crystal  space group  case  method  remark  surface energy [J/m2]
CrO(PO4)  P4/n  (001) surface  r2SCAN+rVV10  -  0.23
Ag$_2$MgGeS$_4$(110) surface  I$\bar{4}$  -  r²SCAN  -  0.62
GaAlP$_2$ (gallium aluminum phosphide)  P$\bar{4}$m2  (001) surface plane  r2SCAN+rVV10  -  1.35
YCo$_2$B$_2$ (yttrium cobalt boride)  I4/mmm  (001) surface plane, no spin  r²SCAN  -  2.02
LaPd$_3$S$_4$ (lanthanum palladium sulfide)  Pm$\bar{3}$n  (110) surface plane  r²SCAN  -  0.90
AgGaSeS(011) surface  I2$_1$2$_1$2$_1$  -  r²SCAN  -  0.39
TaNb$_2$C$_2$ (tantalum niobium carbide)  C2/c  (10$\bar{1}$) surface plane  r²SCAN  -  2.24
CdCr$_2$Te$_4$ (cadmium chromium telluride)  Fd$\bar{3}$m  (100) surface plane  r²SCAN  may be polar  0.52
Sc$_4$GeS$_2$(011) surface  Cmcm  -  r²SCAN  -  1.11
MnSn$_2$O$_6$ (manganese tin oxide)  Pbcn  (010) surface plane  r2SCAN+U  -  1.67
Nb-Fe-Ni compound NbFe$_3$Ni$_{12}$  Im$\bar{3}$m  (111) surface plane  r²SCAN  -  2.27
Pa2Os  I4/mcm  (332) surface  r2SCAN+rVV10  -  1.95